Computed values

* PaZrTc₂ (Fm-3m, no. 225): r2SCAN meta-GGA density 11.39 g cm⁻³, ΔE vs. competing phases 55 meV/atom, energy of cohesion 6.49 eV atom⁻¹, density of states at the Fermi level 0.69 per eV per atom
* AgCdInPo₃ (Cm, no. 8): r²SCAN+rVV10 density 7.19 g cm⁻³, energy of cohesion 2.59 eV atom⁻¹, density of states at the Fermi level 0.01 per eV per atom
* Sr₂CuCoN₂ (Pmmm, no. 47): r2SCAN meta-GGA density 5.27 g cm⁻³, ΔE vs. competing phases 24 meV/atom, energy of cohesion 4.18 eV atom⁻¹, density of states at the Fermi level 0.04 per eV per atom
* HfSiTe (P4/nmm): vdW-DF-cx density 8.72 g cm⁻³, ΔE vs. competing phases -37 meV/atom, density of states at the Fermi level 0.19 per eV per atom; vs measured: density 8.47 g/cm³ (calculated from lattice parameters)
* La2Th3 (R-3m): r²SCAN+rVV10 density 9.87 g cm⁻³, ΔE vs. competing phases 10 meV/atom, energy of cohesion 5.49 eV atom⁻¹, density of states at the Fermi level 1.32 per eV per atom
* Lu₂NiMnO₆ (P2₁/c, no. 14): r²SCAN+U density 8.83 g cm⁻³, ΔE vs. competing phases -13 meV/atom
* MnCr₂O₈ (P-3, no. 147): r²SCAN+U density 3.21 g cm⁻³, ΔE vs. competing phases 61 meV/atom
* ZrTi₂O (Cmmm, no. 65): r2SCAN meta-GGA density 5.69 g cm⁻³, ΔE vs. competing phases -29 meV/atom, energy of cohesion 6.03 eV atom⁻¹, density of states at the Fermi level 0.57 per eV per atom
* potassium stannate (Pnma, no. 62): r2SCAN meta-GGA density 3.88 g cm⁻³, ΔE vs. competing phases -22 meV/atom, energy of cohesion 4.03 eV atom⁻¹; vs measured: density 3.83 g/cm³ (X-ray density, X-ray diffraction)
* AgCd₂InS₄ (Cm, no. 8): r²SCAN+rVV10 density 4.85 g cm⁻³, ΔE vs. competing phases 27 meV/atom, energy of cohesion 3.23 eV atom⁻¹
* RbMnIO₆ (P312, no. 149): r²SCAN+U density 4.28 g cm⁻³, ΔE vs. competing phases -31 meV/atom
* CaSb₃ (P-1, no. 2): r2SCAN meta-GGA density 5.52 g cm⁻³, ΔE vs. competing phases 20 meV/atom, energy of cohesion 2.96 eV atom⁻¹, density of states at the Fermi level 0.03 per eV per atom
* Ho₄AsS₃ (Pm-3m, no. 221): r2SCAN meta-GGA density 8.06 g cm⁻³, ΔE vs. competing phases -2 meV/atom, density of states at the Fermi level 0.37 per eV per atom
* BaInSn (P6₃/mmc, no. 194): r2SCAN meta-GGA density 5.87 g cm⁻³, ΔE vs. competing phases -27 meV/atom, energy of cohesion 3.27 eV atom⁻¹, density of states at the Fermi level 0.21 per eV per atom
* L21 Au₂HfIn: r2SCAN meta-GGA density 14.93 g cm⁻³, ΔE vs. competing phases 66 meV/atom, energy of cohesion 4.34 eV atom⁻¹, density of states at the Fermi level 0.27 per eV per atom
* Sr₄V₄O₁₁ (R-3m, no. 166): r2SCAN meta-GGA density 4.88 g cm⁻³, ΔE vs. competing phases 18 meV/atom, energy of cohesion 5.96 eV atom⁻¹
* Ba₄GaI₃ (P2/c, no. 13): r²SCAN+rVV10 density 4.75 g cm⁻³, ΔE vs. competing phases 19 meV/atom, energy of cohesion 3.36 eV atom⁻¹, density of states at the Fermi level 0.51 per eV per atom
* AgZnInTe₃ (I-42d, no. 122): r²SCAN+rVV10 density 5.88 g cm⁻³, ΔE vs. competing phases 10 meV/atom, energy of cohesion 2.89 eV atom⁻¹
* LaPt2Si2 (P4/nmm): r2SCAN meta-GGA density 10.62 g cm⁻³, ΔE vs. competing phases -83 meV/atom, energy of cohesion 6.11 eV atom⁻¹, density of states at the Fermi level 0.49 per eV per atom
* Ca2Sn2AsP3 (C2): r²SCAN+rVV10 density 3.75 g cm⁻³, ΔE vs. competing phases 147 meV/atom, energy of cohesion 3.74 eV atom⁻¹
* KMgAs (P4/nmm, no. 129): r2SCAN meta-GGA density 2.86 g cm⁻³, ΔE vs. competing phases -123 meV/atom, energy of cohesion 2.66 eV atom⁻¹
* B1 lanthanum antimonide: r²SCAN+rVV10 density 6.21 g cm⁻³, ΔE vs. competing phases -270 meV/atom, energy of cohesion 5.03 eV atom⁻¹, density of states at the Fermi level 0.07 per eV per atom; vs measured: cohesive energy 913 kJ/mol (heats of formation)
* Sr₃Cu₄ (Cmcm, no. 63): r2SCAN meta-GGA density 5.07 g cm⁻³, ΔE vs. competing phases 71 meV/atom, energy of cohesion 3.00 eV atom⁻¹, density of states at the Fermi level 0.54 per eV per atom
* ScMn₂SiC (Cmcm, no. 63): r2SCAN meta-GGA density 5.07 g cm⁻³, ΔE vs. competing phases 28 meV/atom, energy of cohesion 5.00 eV atom⁻¹, density of states at the Fermi level 0.41 per eV per atom
* RbCd₄P₃ (R-3m, no. 166): r²SCAN+rVV10 density 5.24 g cm⁻³, ΔE vs. competing phases -5 meV/atom, energy of cohesion 2.38 eV atom⁻¹
* Sr₂LaO₃ (Immm, no. 71): r2SCAN meta-GGA density 5.88 g cm⁻³, ΔE vs. competing phases 78 meV/atom, energy of cohesion 5.62 eV atom⁻¹, density of states at the Fermi level 0.26 per eV per atom
* Bi₃ScS₆ (R-3, no. 148): r2SCAN meta-GGA density 5.42 g cm⁻³, ΔE vs. competing phases 48 meV/atom, energy of cohesion 3.68 eV atom⁻¹
* MgSn₂O₃ (Pnma, no. 62): r2SCAN meta-GGA density 5.47 g cm⁻³, ΔE vs. competing phases 98 meV/atom, energy of cohesion 4.60 eV atom⁻¹
* Ba₃FeMoO₇ (I4mm, no. 107): r²SCAN+U density 6.28 g cm⁻³, ΔE vs. competing phases 2 meV/atom
* Sr2Ni5Zn5 (Pmmm): r2SCAN meta-GGA density 6.99 g cm⁻³, ΔE vs. competing phases 34 meV/atom, energy of cohesion 3.03 eV atom⁻¹, density of states at the Fermi level 0.44 per eV per atom
* Sc₇Cl₁₂ (R3, no. 146): r2SCAN meta-GGA density 2.82 g cm⁻³, ΔE vs. competing phases 22 meV/atom, energy of cohesion 4.40 eV atom⁻¹
* Ba₅Sb₃ (P6₃/mcm, no. 193), no spin: r2SCAN meta-GGA density 5.01 g cm⁻³, energy of cohesion 3.46 eV atom⁻¹, density of states at the Fermi level 0.435 per eV per atom; vs measured: Ba5Sb3 (Mn5Si3 type, P63/mcm): density 5.25 g/cm³ (X-ray diffraction)